{"formula": "TiB2", "sg": "P6/mmm, no. 191", "case": "Be diffusing interstitially", "xc": "r2SCAN meta-GGA", "remark": "not checked against measurements; may not be converged with the cell's size", "formation energy of the highest transition state for Be migration, referenced to bulk Be [eV]": 6.72}
{"formula": "TaN", "sg": "P-62m, no. 189", "case": "Os diffusing interstitially", "xc": "optB86b-vdW on r2SCAN geometries", "remark": "not checked against measurements; may not be converged with the cell's size", "formation energy of the highest transition state for Os migration, referenced to bulk Os [eV]": 11.12}
{"formula": "ZrB2", "sg": "P6/mmm, no. 191", "case": "Re diffusing interstitially", "xc": "PBEsol on r2SCAN geometries", "remark": "not checked against measurements; may not be converged with the cell's size", "formation energy of the highest transition state for Re migration, referenced to bulk Re [eV]": 13.86}
{"formula": "Nb", "sg": "Im-3m", "case": "Be migration by the interstitial mechanism", "xc": "RPBE on r2SCAN geometries", "remark": "not checked against measurements", "formation energy of the highest transition state for Be migration, referenced to bulk Be [eV]": 2.28}
{"formula": "HfB2", "sg": "P6/mmm, no. 191", "case": "Fe diffusing interstitially", "xc": "PBEsol on r2SCAN geometries", "remark": "not checked against measurements; may not be converged with the cell's size; a moment differs between the k-meshes; a structure wasn't relaxed in its final electronic state", "formation energy of the highest transition state for Fe migration, referenced to bulk Fe [eV]": 8.92}